DFT (r2SCAN) predicts that K₂MnPt₂ [#72] has a largest atomic moment of 3.88 μB, a magnetisation of 0.00 T and a lead of parallel spins over the best other order of -46.2 meV per magnetic atom.